GaAl2 in Immm; GGA-PBE; mean atomic volume: 17.1 Å3/atom